LiPF6 (Fm-3m)
functional: PBE0
theoretical energy gap: 11.14 eV

KCuTe (P63/mmc)
functional: GGA-PBE
theoretical energy gap: 0.56 eV

tetragonal Co2Ti2GeSb (No. 122)
functional: GGA-PBE
theoretical energy gap: 0.00 eV

Cu2Sb-type dimanganese arsenide
functional: GGA-PBE
theoretical energy gap: 0.00 eV

SiAsH (P213)
functional: HSE
theoretical energy gap: 2.95 eV

Na2PdH4 (I4/mmm)
functional: HSE
theoretical energy gap: 3.48 eV

tetragonal ReCo2O6 (No. 136)
functional: r²SCAN
theoretical energy gap: 0.12 eV

trigonal WAlYO6 (No. 149)
functional: HSE
theoretical energy gap: 4.55 eV